PBEsol ΔSCF on r2SCAN+rVV10 geometries predicts that a C atom (in C2H4O; bonded to 3 H and C) of reacted MeCHO (inserted into a surface Si-O bond) on amorphous SiO2 with 4.1 OH per nm² (coverage 0.69 per nm²) (remark: not checked against measurements; one small patch, and a learned potential made the glass; the surface is metastable, as it has a lower form; other products may be lower) has a core-level C 1s binding-energy shift (relative to C bonded to 3 H and C in gaseous MeCHO) of -1.05 eV.